First-principles data

With PBE+D3(BJ), we obtain for a 2D form of SnCuO₂ (space group P4mm) (1 layer) a formation energy of -0.74 eV per atom. Calculations on ordered Hf₁.₅Zr₀.₅O₂STe (space group P1) with MACE-MPA-0 (machine-learned potential) yield a formation energy of -2.30 eV per atom. With r2SCAN, we obtain for In2AlGaS6 (space group P1) a formation energy of -0.88 eV per atom. Calculations on ZrTiSi4 (space group Amm2) with PBEsol yield a formation energy of -0.71 eV per atom. With LDA, we obtain for ordered Al₀.₁₂₅Ga₀.₈₇₅P₀.₈₇₅Sb₀.₁₂₅ (space group Cm) (remark: doubtful: it includes the strain energy of another functional's geometry) a formation energy of -0.33 eV per atom. Calculations on ilmenite-type magnesium metagermanate with RPBE yield a formation energy of -1.95 eV per atom. In experiments on MgGeO3 (phase not stated), the formation enthalpy is -1208.3 kJ/mol (298 K). Calculations on rock-salt VC (space group Fm-3m) with r2SCAN+rVV10 (remark: doubtful: it includes the strain energy of another functional's geometry) yield a formation energy of -0.60 eV per atom. In the lab, it shows a formation enthalpy of -0.52746 eV/atom (298 K). Calculations on SnSi₃CGe₃ (space group Cm) with PBEsol yield a formation energy of 0.17 eV per atom.